Computed values

Within PBE+D3(BJ), tantalum tungsten molybdenum selenide (Ta2WMoSe8) (space group Pmm2, no. 25) ((010)-plane biaxial strain: +2.4%) is found to have a d_max from Ta to its first coordination shell of 2.605 Å and a strain component in the direction normal to (010) of -1.001 %. TaNb5N6 (space group Pmm2) (+2% uniaxial strain along [100]) was studied in GGA-PBE, where its d_max from Ta to its first coordination shell equals 2.242 Å and its average lateral strain equals -0.479 %. Within GGA-PBEsol, TaPtAl2 (space group Pmc21) (-2% uniaxial strain along [001]) is found to have a d_max from Ta to its first coordination shell of 2.898 Å and an average lateral strain of 0.724 %. tantalum niobium carbide (TaNb2C3) (space group Immm, no. 71) ((001)-plane biaxial strain: +1%) was studied in GGA-PBE, where its d_max from Ta to its first coordination shell equals 2.260 Å and its strain component in the direction normal to (001) equals -0.564 %. Within GGA-PBEsol, barium lanthanum tantalum oxide (Ba2LaTaO6) (space group C2/m, no. 12) ((001)-plane biaxial strain: -2%) is found to have a d_max from Ta to its first coordination shell of 2.002 Å and a strain component in the direction normal to (001) of 2.092 %. Within r²SCAN, Ta2W2CN (space group P2/m, no. 10) (uniaxially strained by +0.75% along [100]) is found to have a d_max from Ta to its first coordination shell of 2.163 Å and an average lateral strain of -0.301 %. tantalum tungsten titanium carbide (Ta4WTi2C7) (space group Cm, no. 8) ((001)-plane biaxial strain: -0.8%) was studied in r²SCAN, where its d_max from Ta to its first coordination shell equals 2.241 Å and its strain component in the direction normal to (001) equals 0.478 %. Within GGA-PBE, ZrTi2TaVN5 (space group Imm2) (-3% uniaxial strain along [001]) is found to have a d_max from Ta to its first coordination shell of 2.185 Å and an average lateral strain of 0.825 %. Within GGA-PBEsol, lead bismuth tantalum oxide (Pb2BiTaO6) (space group Amm2, no. 38) ((100)-plane biaxial strain: +3%) is found to have a d_max from Ta to its first coordination shell of 1.909 Å and a strain component in the direction normal to (100) of -1.881 %. TaNb3As2P2 (space group Pmm2, no. 25) (uniaxially strained by +2.4% along [001]) was studied in r²SCAN, where its d_max from Ta to its first coordination shell equals 2.610 Å and its average lateral strain equals -0.615 %. γ-TaNO ((001)-plane biaxial strain: +1%) was studied in GGA-PBEsol, where its d_max from Ta to its first coordination shell equals 2.353 Å and its strain component in the direction normal to (001) equals -0.559 %. tantalum niobium vanadium oxide (Ta2NbVO10) (space group Pm, no. 6) (uniaxially strained by -0.75% along [001]) was studied in GGA-PBE, where its d_max from Ta to its first coordination shell equals 2.238 Å and its average lateral strain equals 0.274 %. Within GGA-PBEsol, tantalum ruthenium oxide (TaRuO4) (space group P21/c, no. 14) (uniaxially strained by +1.2% along [001]) is found to have a d_max from Ta to its first coordination shell of 2.024 Å and an average lateral strain of -0.428 %. titanium niobium tantalum oxide (TiNb2TaO8) (space group Pm, no. 6) ((010)-plane biaxial strain: +1.6%) was studied in r²SCAN, where its d_max from Ta to its first coordination shell equals 2.045 Å and its strain component in the direction normal to (010) equals -1.233 %. intermetallic TaW2 (space group Fmmm, no. 69) (uniaxially strained by -1% along [100]) was studied in GGA-PBEsol, where its d_max from Ta to its first coordination shell equals 2.778 Å and its average lateral strain equals 0.308 %. intermetallic TiTa2IrCo8 (space group Cm, no. 8) ((001)-plane biaxial strain: -2%) was studied in GGA-PBE, where its d_max from Ta to its first coordination shell equals 2.659 Å and its strain component in the direction normal to (001) equals 1.083 %.